Crystal	Symmetry	Theory	Wavelength of the dip in R(λ) [nm]	dip reflectivity R_dip [%]
PrP	Fm-3m	r2SCAN+rVV10	530	32
La4Pd3Sb8	P-4m2	r2SCAN+rVV10	460	39
HfCu2Zn	Fm-3m	r2SCAN	490	30
Au2PtIn	P4/mmm	r2SCAN	420	47